When tetragonal YV2Ru3 intermetallic (P4/mmm) is calculated with MACE-MPA-0 (machine-learned potential) (remark: without LO-TO splitting), the top zone-centre optical mode is 235 1/cm. We ran PET-OMAD-S+D3(BJ) (machine-learned potential) on C10H4N2S2 (P-1) (at 2 GPa) (remark: without LO-TO splitting) and found that its top zone-centre optical mode is 3125 1/cm. When rhombohedral CdO4U is calculated with r²SCAN (remark: without LO-TO splitting), the top zone-centre optical mode is 659 1/cm. When rhombohedral nickel selenide Ni6Se (R-3m) is calculated with SevenNet-0 (machine-learned potential) (remark: without LO-TO splitting), the top zone-centre optical mode is 270 1/cm. We ran rVV10 on Hf2TiV2Se10 (P-3m1) (remark: without LO-TO splitting) and found that its top zone-centre optical mode is 277 1/cm. We ran r²SCAN on tetragonal HfPd2In intermetallic (P4/mmm) (ε_[100] = +0.75%, uniaxial) (remark: without LO-TO splitting) and found that its top zone-centre optical mode is 164 1/cm. We ran MACE-MPA-0 (machine-learned potential) on cubic lithium hafnium iridium germanide LiHfIrGe (F-43m) (remark: without LO-TO splitting) and found that its top zone-centre optical mode is 415 1/cm. When monoclinic strontium calcium germanide Sr3Ca3Ge10 (C2) is calculated with PET-OMat-S (machine-learned potential) (remark: without LO-TO splitting), the top zone-centre optical mode is 221 1/cm. When C12H12S4 (P21/c) (at 1 GPa) is calculated with r2SCAN+D3(BJ) (remark: without LO-TO splitting), the top zone-centre optical mode is 3122 1/cm. We ran EAM (force field) on rhombohedral Fe2Co2Pd3 intermetallic (R3m) (remark: without LO-TO splitting) and found that its top zone-centre optical mode is 269 1/cm. When monoclinic In4K4Po3Te (Cm) is calculated with PET-MAD-S 1.6 (machine-learned potential) (remark: without LO-TO splitting), the top zone-centre optical mode is 173 1/cm. We ran PET-OMat-S (machine-learned potential) on Mo4CrMn3 (P4/mmm) (remark: without LO-TO splitting) and found that its top zone-centre optical mode is 242 1/cm. When tetragonal Sr2MgAl7 intermetallic (P-4m2) is calculated with r²SCAN (remark: without LO-TO splitting), the top zone-centre optical mode is 367 1/cm. We ran GGA-PBEsol on tetragonal Br4Cs2I2Sn (I4/mmm) (remark: without LO-TO splitting) and found that its top zone-centre optical mode is 199 1/cm. We ran SevenNet-0 (machine-learned potential) on tetragonal Cd5S4Te (I-4) (remark: without LO-TO splitting) and found that its top zone-centre optical mode is 255 1/cm. We ran r²SCAN on antiperovskite La3InO (Pm-3m) (remark: without LO-TO splitting) and found that its top zone-centre optical mode is 333 1/cm.